At the r2SCAN+rVV10 level, monoclinic Nb3ReSe8 [Cm] shows a density of states within about 0.4 eV of the Fermi level of 0.414 states/eV per atom.
According to PBEsol, an Ir dopant on a Co site (Ir_Co) in Heusler FeCo2Ga (1 out of 16) has a density of states within about 0.4 eV of the Fermi level of 0.517 states/eV per atom, a spin polarisation near the Fermi level of -15.84 %, a net spin moment of the cell of 39.92 μB and a largest spin moment on one atom of 2.797 μB.
According to PBEsol, neutral interstitial Ge (Ge_i) in trigonal BaGeOsO6 [P312] (periodic cell with 27 atoms) has a density of states within about 0.4 eV of the Fermi level of 0.495 states/eV per atom.
According to r2SCAN-L, YNi3Si2 [P6/mmm] has a density of states within about 0.4 eV of the Fermi level of 0.656 states/eV per atom.
At the PBEsol level, a Mn dopant on a Mo site (Mn_Mo) in cubic TiTaWMo [F-43m] (1 out of 8) shows a density of states within about 0.4 eV of the Fermi level of 1.132 states/eV per atom.
At the HSE06 level, monoclinic TiAuZnAl [P2/m] shows a density of states within about 0.4 eV of the Fermi level of 0.445 states/eV per atom.
According to r2SCAN+D3(BJ), a Nb dopant on an Al site (Nb_Al) (6-fold site) in trigonal Pt2Al3 [P-3m1] (1 out of 18) has a density of states within about 0.4 eV of the Fermi level of 0.237 states/eV per atom.
According to HSE12s, rhombohedral Ba2Au6ZnGa [R-3m] has a density of states within about 0.4 eV of the Fermi level of 0.374 states/eV per atom.
According to PBEsol, a C dopant on a N site (C_N) (site 2 of 4) in tetragonal Hf5Zr2N7 [I4/mmm] (dopant: C, 7.14%) has a density of states within about 0.4 eV of the Fermi level of 0.289 states/eV per atom.
At the PBEsol level, P substituting for C (site 4 of 5) in NbWSi3C5 [P3m1] (1 in 20) shows a density of states within about 0.4 eV of the Fermi level of 0.346 states/eV per atom.
According to PBEsol, a P dopant on an O site (P_O) (6-fold site) in orthorhombic SrCu2O3 [Cmmm] (1 out of 18) has a density of states within about 0.4 eV of the Fermi level of 0.323 states/eV per atom.
At the TM level, a neutral Hf-on-Zr antisite (site 1 of 5) in HfZr5NbN7 [R3m] (42-atom cell) shows a density of states within about 0.4 eV of the Fermi level of 0.334 states/eV per atom.
According to HSE06, a P dopant on an In site (P_In) in tetragonal indium bismuthide [P4/nmm] (1 out of 16) has a density of states within about 0.4 eV of the Fermi level of 0.286 states/eV per atom.
At the vdW-DF3-opt1 level, Ba4La3YTe8 [R-3m] shows a density of states within about 0.4 eV of the Fermi level of 0.511 states/eV per atom.
According to LDA, S substituting for C (site 2 of 2) in TiMoC [R3m] (1 in 8) has a density of states within about 0.4 eV of the Fermi level of 0.752 states/eV per atom.
According to BEEF-vdW, triclinic Ge14Sb2Se19 [P1] (close dopant pair) has a density of states within about 0.4 eV of the Fermi level of 0.366 states/eV per atom.